{"compound": "TiIn₂F₆", "space_group": "C2/m, No. 12", "system": "(010) facet, thickness t = 15.0 Å", "method": "PBEsol", "CBM depth below vacuum [eV]": 4.60}
{"compound": "strontium fluorotitanate (SrTiF₆)", "space_group": "R3̄m, No. 166", "system": "(112̄0) facet, thickness t = 3.6 Å", "method": "r²SCAN", "CBM depth below vacuum [eV]": 4.35}